Cr3C2 (#63), +2.4% [010] uniaxial strain | GGA-PBEsol | average DOS within approximately ±0.2 eV of the Fermi level: 0.692 states/eV per atom | strain energy E_s: 6.119 meV atom⁻¹ | stress along the uniaxial loading direction (positive for tension): 9.643 GPa
C4H12P10S8 (#2), under 2 GPa | r²SCAN+rVV10 | harmonic mean of the directional hole effective masses: 0.671 m0
MnOsSi2 (#4), under 6 GPa | GGA-PBEsol | atomic volume: 12 Å³/atom
NbOBrI2 (C2/m), at 4 GPa | rev-vdW-DF2 | calculated minimum direct band gap: 0.849 eV
Ru3NiGa4 (#166) | GGA-PBEsol | heat of formation: -0.4 eV/atom
Cs2AuBi (#63), (001)-plane biaxial strain: -1.5% | DD-RSH-CAM | calculated minimum direct band gap: 1.421 eV
YCu3Al2 (Cmmm) | rSCAN (remark: doubtful: it includes the strain energy of another functional's geometry) | heat of formation: -0.5 eV/atom
NbV2Si (Ama2), +1% biaxial strain in the (100) plane, other dimensions held | r²SCAN | mean NN distance: 2.468 Å | shortest V–neighbor distance in the first coordination shell: 2.372 Å | longest V–X distance (X = first-shell neighbor): 3.006 Å
Sn6Cd2TeSe7 (#139), same cell size and shape as Sn6Ge2TeSe7 | TASK | average DOS within approximately ±0.4 eV of the Fermi level: 0.097 states/eV per atom
wurtzite-stannite Ag2HgSnSe4, +1% [001] uniaxial strain | GGA-PBEsol | strain energy E_s: 0.497 meV atom⁻¹ | stress along the uniaxial loading direction (positive for tension): 0.588 GPa
Rh7Sn3 (#12), under 3 GPa | GGA-PBEsol | atomic volume: 15 Å³/atom
MoMnAs (#215), +1.5% strain along the [110] axis, no transverse cell relaxation | PET-OMat-S (machine-learned potential) | strain energy E_s: 2.712 meV atom⁻¹ | stress along the uniaxial loading direction (positive for tension): 3.651 GPa